At the DFT-r2SCAN level, Cr2Co3Ni3 (Pmmm) shows an absorptive part of the interband relative permittivity at 0.5 eV of 78, an absorptive part of the interband relative permittivity at 0.75 eV of 55, an absorptive part of the interband relative permittivity at 1 eV of 43, an absorptive part of the interband relative permittivity at 1.25 eV of 39, an absorptive part of the interband relative permittivity at 1.5 eV of 42 and an absorptive part of the interband relative permittivity at 2 eV of 47. According to DFT-r2SCAN, InMgNbZn (Pmmm) has an absorptive part of the interband relative permittivity at 3 eV of 15 and an absorptive part of the interband relative permittivity at 5 eV of 15.